monoclinic Sb3AsTe3 [C2/m, No. 12], neutral Li in an interstitial position, 42-atom cell / HSE06+D3(BJ) / density of states within about 0.4 eV of the Fermi level 0.302 states/eV per atom
trigonal Mo3ReS4Se4 [P3m1, No. 156], I incorporated on the Se sublattice (site 3 of 4), 1 in 12 / optB88-vdW (remark: doubtful: it includes the strain energy of another functional's geometry) / substitution energy 1.48 eV
orthorhombic WRh2Co [Ama2, No. 40] / rMS-RPBEl / density of states within about 0.4 eV of the Fermi level 0.576 states/eV per atom / spin polarisation near the Fermi level -3.32 % / largest spin moment on one atom 1.136 μB
orthorhombic CoPTe(100) [Pca21, No. 29], 8.7 Å film / GGA-PBEsol / calculated band gap 0.00 eV
monoclinic Sc3Al3SiN5 [Cm, No. 8], close pair / PET-OMAD-S+D3(BJ) (machine-learned potential) (remark: doubtful: the cells may differ in a second way, such as a distortion that only some of them made, so their differences needn't come from the stated change) / interaction energy of the pair (negative for attraction) -4.605 eV
Ag4Cu, (0001)-oriented slab, about 11 Å thick ({111} on the underlying cubic axes), with Au for the outermost Ag / HSE / calculated band gap 0.00 eV
hexagonal Zr2VFe3 [P63/mmc, No. 194] / GGA-PBEsol / elastic constant C13 123.2 GPa / elastic constant C33 195.0 GPa / elastic constant C44 36.83 GPa / largest spin moment on one atom 1.087 μB / Poisson's ratio (Hill average) 0.357 / longitudinal speed of sound in a polycrystal 5.492 km/s
monoclinic FePdNi4 [C2/m, No. 12] / HSE / net moment 1.14 μB/atom
tetragonal ScZn2Ge [P4/mmm, No. 123], neutral Sc-on-Ge antisite defect, 32-atom cell / r²SCAN / mean outward shift of the defect site's first shell of neighbours 0.012 Å / largest shift of a host atom 0.107 Å
NiAs-type MgSe [P63/mmc] / HSE / energy of formation -1.39 eV/atom; vs experiment: MgSe (rocksalt, Fm-3m): formation enthalpy -272.3 kJ/mol (298 K)
cubic Ba4CaTa3O12 [Im-3m, No. 229] / DFT-LDA (remark: doubtful: it includes the strain energy of another functional's geometry) / energy of formation -3.37 eV/atom
hexagonal BaCuSn [P63/mmc, No. 194], neutral native Sn interstitial, 24-atom cell, from the pure elements / optPBE-vdW (remark: doubtful: it includes the strain energy of another functional's geometry) / defect formation energy 0.22 eV
tetragonal AuAgIn(110) [I4mm, No. 107], 10.1 Å film / HSE / density of states within about 0.2 eV of the Fermi level 0.254 states/eV per atom
trigonal NbWV2S8 [P3m1, No. 156], neutral Li in an interstitial position, 36-atom cell / rVV10 / density of states within about 0.4 eV of the Fermi level 0.427 states/eV per atom / spin polarisation near the Fermi level -26.08 % / net spin moment of the cell 4.998 μB / largest spin moment on one atom 0.681 μB
hexagonal Zr3Ti3GaSb2 [P-62m, No. 189] / GGA-PBEsol / reflectance at 589 nm 45.54 % / refractive index at 589 nm 2.932 / extinction coefficient at 589 nm 2.465 / refractive index at 193 nm 2.085 / extinction coefficient at 193 nm 2.385
beta-ZnMoO4(001), 9.7 Å film / HSE / ionization energy 8.93 eV